First-principles data

HfTiS4 (space group C2/m) was studied in HSE06+D3(BJ), where its computed smallest direct gap equals 1.130 eV.
trigonal HfTi4S10 (space group P-3m1) was studied in r²SCAN+rVV10 (remark: doubtful: it includes the strain energy of another functional's geometry), where its E_form equals -1.62 eV/atom.
C4H12CuN2O4 (space group P21/c) (at 0.5 GPa) was studied in mTASK (remark: doubtful: the run may have ended in a false, metastable or unconverged electronic or spin state), where its effective mass of electrons equals 6.38 m₀.
Within PBEsol, Hf2TiTaO8 (space group C2/m) is found to have an E_form of -3.27 eV/atom.
Within r²SCAN+rVV10, orthorhombic NbNi2Al8 (space group Immm) (ε_biax = +4.5% in the (100) plane) is found to have a volume of 15.4 Å³/atom.
CsCaP (space group P4/nmm) was studied in HSE06, where its volume equals 35.0 Å³/atom.
monoclinic BiSb3Te6 (space group C2/c) was studied in HSE06 (remark: doubtful: it includes the strain energy of another functional's geometry), where its E_form equals 0.04 eV/atom.
Within LAK, trigonal GaSiO3 (space group P-31m) (+0.75% shear deformation between [1-100] and [0001]) (remark: doubtful: the cell may not be fully relaxed) is found to have an effective mass of electrons of 0.40 m₀.
Within LAK, orthorhombic Ta4TiAl3 (space group Fmmm) (remark: doubtful: it includes the strain energy of another functional's geometry) is found to have an E_form of -0.21 eV/atom.
Within PBEsol, CaMg2S3 (space group C2/m) (remark: doubtful) is found to have an effective mass of electrons of 0.44 m₀.
Within HSE06+D3, orthorhombic C4H6O2 (space group Fdd2) (P = 4 GPa) is found to have an effective mass of electrons of 1.51 m₀.
CuFe2IO6 (space group R3) (on the lattice of CuNi2IO6) was studied in PBEsol, where its mean density of states in a window of roughly ±0.2 eV centred on E_F equals 0.532 states/eV per atom, its electron spin polarization in an energy window around E_F equals -92.25 % and its maximum atom-resolved spin moment equals 3.446 Bohr magnetons.
hexagonal Ti3Pd2PtIn3 (space group P-62m) (+1.2% [0001] uniaxial strain) was studied in PBEsol, where its mean density of states in a window of roughly ±0.2 eV centred on E_F equals 0.664 states/eV per atom, its electron spin polarization in an energy window around E_F equals -6.32 %, its maximum atom-resolved spin moment equals 0.320 Bohr magnetons, its energy relative to the unstrained structure equals -0.053 meV atom⁻¹ and its uniaxial stress (+ tensile, − compressive) equals 0.471 GPa.
Within rMS-RPBEl, orthorhombic TaMnRhPt (space group Pmmm) (ferromagnetic alignment) is found to have a maximum atom-resolved spin moment of 3.116 Bohr magnetons.
In2AgSb (space group Amm2) was studied in PBEsol, where its volume equals 27.3 Å³/atom.
monoclinic K4InBrCl4 (space group Cm) (ε_biax = -2.4% in the (001) plane) was studied in r2SCAN, where its orientationally averaged effective hole mass (harmonic average) equals 0.838 m₀, its energy relative to the unstrained structure equals 4.759 meV atom⁻¹ and its mean in-plane stress σ_∥ (positive = tensile) equals -0.920 GPa.
CrWRh10 (space group Cm) was studied in PET-OMat-S (machine-learned potential), where its E_form equals -0.10 eV/atom.
orthorhombic Ba2Cu3O5 (space group Immm) was studied in SevenNet-0 (machine-learned potential), where its arithmetic mean of the Voigt and Reuss shear moduli equals 36.24 GPa, its aggregate Young's modulus Y (VRH) equals 97.23 GPa, its ν_H equals 0.342, its polycrystalline P-wave velocity equals 4.860 km/s, its transverse sound velocity v_t of the polycrystalline aggregate equals 2.384 km/s and its Debye temperature Θ_D from the average sound velocity equals 329.2 K.
Within LC-ωPBE, cubic NaBaCoH6 (space group F-43m) is found to have a computed E_gap of 9.66 eV.
monoclinic Cu2ZnGeS2Te2 (space group C2) (ε_biax = +1.2% in the (001) plane) was studied in HSE06, where its d_max from Cu to its first coordination shell equals 2.340 Å and its lattice strain Δd/d_0 of the (001) planes equals -1.122 %.
Within evGW@r²SCAN, orthorhombic Cs2K2HfS4 (space group C222) is found to have a computed smallest direct gap of 5.217 eV.
SnO2 (space group Ama2) was studied in HSE06, where its computed smallest direct gap equals 3.970 eV and its median ħω of optical transitions equals 9.902 eV. In experiments on SnO2 (P42/mnm), the band gap is 3.5 eV (approximate).
Within MACE-MPA-0 (machine-learned potential), cubic Co7Sn (space group Fm-3m) (remark: without LO-TO splitting) is found to have a highest optical phonon frequency at Γ of 288 cm-1.
Within PET-OMat-S (machine-learned potential), trigonal Hf2W7 (space group P-3m1) is found to have an arithmetic mean of the Voigt and Reuss shear moduli of 84.41 GPa, an aggregate Young's modulus Y (VRH) of 226.1 GPa, an elastic tensor component C11 of 342.2 GPa, an elastic tensor component C12 of 177.4 GPa, an elastic tensor component C13 of 181.1 GPa and an elastic tensor component C33 of 350.0 GPa.